DFT (LDA) run on (100)-oriented Mo1 Si4 W1 surface (No. 65), thickness t = 9.0 Å finished: D(E) averaged from about 0.2 eV below to about 0.2 eV above E_F = 0.468 states/eV per atom
DFT-PBEsol run on Sr2ZnN2 (Fmmm) (remark: doubtful: it relaxed to a cell whose proportions differ from the given one's by over 8%) finished: ⟨ε_∞⟩ = 6.458, long-wavelength refractive index n_∞ averaged over polarisation directions = 2.541
r²SCAN+rVV10 run on ZrWTi2C4 (R-3m), (11-20) surface, 4.7 Å film finished: work function = 4.0 eV
PBE+D3 run on Zn2PI (R3m) finished: calculated smallest valence-to-conduction band gap at the same k-point = 0.811 eV
r²SCAN+D3(BJ) run on (100)-oriented O3 S1 Sc4 Se2 surface (No. 5), thickness t = 13.2 Å (remark: doubtful: the cells may differ in a second way, such as a distortion that only some of them made, so their differences needn't come from the stated change) finished: conduction band minimum below the vacuum level = 3.8 eV
DFT-r2SCAN run on CdI2-type platinum diselenide, nanosheet, 4 ML (remark: doubtful) finished: work function = 4.9 eV
r²SCAN+rVV10 run on Be10 Cd1 O12 Zn1 (No. 1) (remark: doubtful) finished: hole conductivity effective mass (directional harmonic mean) = 1.808 m0
DFT-PBE run on (111)-oriented L12 AuPd3 surface, thickness t = 6.8 Å (remark: doubtful: it includes the strain energy of another functional's geometry) finished: E_surf = 1.2 J/m2
DFT-PBEsol run on (11-20)-oriented Mn1 Sb2 Si1 surface (No. 156), thickness t = 8.1 Å finished: E_surf = 0.3 J/m2
MS2 run on C2 Hf1 Si1 (No. 156), aluminum at the silicon position (site 3 of 3), 1-in-9 replacement (remark: doubtful: it includes the strain energy of another functional's geometry) finished: substitution energy = 1.0 eV
DFT-r2SCAN run on CoNi2, (0001) film, about 12 Å thick ({111} on the underlying cubic axes), with Pt for the outermost Ni finished: work function = 5.0 eV
PET-OMat-S (machine-learned potential) run on Co1 Ir1 Mo1 W5 (No. 25) finished: cell volume per atom = 15 A^3/atom